Simulation summary

formula	space group	case	method	calculated minimum direct band gap [eV]
SnGe3	Cmcm	(001) surface plane, 6.3 Å film, hydrogen-capped	HSE06	1.994
Hg2CdS2Se	Cmc21	(010) surface plane, 3.6 Å film	r2SCAN	1.476